SiF-covered Ru/Si-terminated RuSi(110) in the CsCl structure, supercell area of 0.97 nm²; rev-vdW-DF2 (remark: not checked against measurements); mean energy of formation per adspecies at a surface density of 1.0 nm⁻², relative to HF(g), SiH₄(g) and H₂(g) -1.82 eV; mean energy of formation per adspecies at a surface density of 4.1 nm⁻², relative to HF(g), SiH₄(g) and H₂(g) -1.80 eV; mean energy of formation per adspecies at a surface density of 8.2 nm⁻², relative to HF(g), SiH₄(g) and H₂(g) -1.71 eV